Calculated properties

| crystal | symmetry | system | functional | remark | result |
|---|---|---|---|---|---|
| amorphous HfO2 | - | one H2O molecule, at one cell's lowest site, centred 2.45 Å from the nearest atom of the undisturbed glass, closest contact H to O 1.56 Å | PBE0-D3(BJ) on r2SCAN+rVV10 geometries | not checked against measurements; a learned potential made the glass; for the intact gas, which may also react with the glass | incorporation energy relative to the isolated gas species (negative if bound) -1.20 eV |
| one excess Mo atom in amorphous Si-rich silicon nitride (SiN) hydrogenated to 13 at.% H | - | net charge +4, Fermi energy at midgap, cell average over ground-state sites | HSE06 on r2SCAN geometries | not checked against measurements; the glass is a bond-switching model; charge or spin leaves the guest in some cells | solution energy relative to a free molybdenum atom 2.85 eV |
| OsAl | Pm-3m | interstitial B, most stable site, B next to 2 Al and 4 Os, B taken from B2H6 with release of H2 | RPBE on rescaled r2SCAN geometries | not checked against measurements | E_sol (no ZPE) 1.10 eV; dissolution energy with r2SCAN zero-point correction 0.81 eV |
| interstitially incorporated Ru in amorphous Ta3N5 | - | net charge +1, Fermi energy at midgap, cell average over ground-state sites | PBEsol on r2SCAN geometries | not checked against measurements; a learned potential made the glass; charge or spin leaves the guest in some cells; the glass settled further in some cells | solution energy with respect to elemental bulk Ru -0.30 eV; solution energy relative to a free ruthenium atom -8.06 eV |
| MoC | P-6m2 | Al on C's site | r²SCAN | not checked against measurements | dissolution energy of Al with bulk Al and diamond as reference states 5.50 eV |
| iridium monosilicide | Pnma, #62 | interstitial C (C_i), energetically preferred site, C with 3 Ir and 2 Si neighbors, CH4 as the C source, H2 released | r²SCAN | not checked against measurements | E_sol (no ZPE) 3.87 eV; dissolution energy including zero-point vibrational energy 3.31 eV |
| cobalt | Fm-3m, #225 | C–vacancy complex, FM, C with 5 Co neighbors, vacancy formation energy included, C chemical potential from diamond | RPBE | not checked against measurements | E_sol (no ZPE) 2.08 eV |
| interstitial Sb in organosilicate glass (SiCOH) with a methyl-to-Si ratio of 1 | - | net charge -1, Fermi energy at midgap, cell average over ground-state sites | r²SCAN | not checked against measurements; the glass is a bond-switching model | solution energy with respect to elemental bulk Sb 3.50 eV; solution energy relative to a free antimony atom 0.96 eV |